reaction Ru(CO)4* → Ru(CO)3* + CO* on Al-terminated RuAl(100) precovered with 3.7 C2H5 per nm², slab area 1.07 × 10⁻¹⁴ cm² per cell by RPBE//rev-vdW-DF2 (remark: it may split as it lands; the layer rearranges into a higher form than its reference, and a lower one may exist) -> activation barrier from the adsorbed reactant 0.11 eV
diamond cubic Si in Fd-3m, C on Si's site next to interstitial H, charge 0, C3v symmetry by HSE06 at r2SCAN's lattice -> bond length C-H (at the defect, 64-site cell, one k-point) 1.117 Å
pristine TiN(100), reaction C5H4N* + H2O → pyridine + OH* at a full inhibitor layer of pyridine (bound by pyridine → C5H4N* + ½ H2; 4.5 per nm²), 1.78 nm² of surface per supercell by r2SCAN+rVV10 (remark: this method missed its lab check on layers' densities and losses) -> activation barrier (from the adsorbed state) 0.29 eV, transition-state energy (relative to the separated reactants) -0.71 eV, reaction energy (from the separated reactants to the adsorbed products) -1.81 eV, reaction energy (from the separated reactants to the separated products) -0.54 eV, desorption energy of the gaseous product 1.27 eV
a-SiO<sub>2</sub> (4.1 OH/nm²), reaction [C4H9O3P]H* + Ru(EtCp)(dmpd) → [C4H9O3P]Ru(EtCp)* + Hdmpd (Ru(EtCp)(dmpd) = (2,4-dimethylpentadienyl)(ethylcyclopentadienyl)ruthenium) at a full inhibitor layer of butylphosphonic acid (bound by BuPO3H2 + OH* → PC4H10O3* + H2O; 3.4 per nm²), supercell area 1.45 nm², p<sub>gas</sub> = 10 Pa by transition-state theory on r2SCAN+rVV10 (remark: not checked against measurements; a higher saddle may lie on the way; an unconfirmed saddle; one patch of a glass that a learned potential made; the product can fall back, so it assumes a further step that takes 1 s; the separated products may be too high; the slab has a lower form; with estimated vibrations) -> log10 of the net rate per site in s⁻¹, ignoring competing reactions (150 °C) -11.3, log10 of the net rate per site in s⁻¹, ignoring competing reactions (250 °C) -10.0, log10 of the net rate per site in s⁻¹, ignoring competing reactions (350 °C) -9.4